Q: What does r²SCAN+rVV10 give for NaSnIBr2 in Cc?
A: The formation energy is -1.07 eV atom⁻¹.

Q: What does r2SCAN meta-GGA give for K3RhGe in P4/nmm?
A: The formation energy is -0.27 eV atom⁻¹.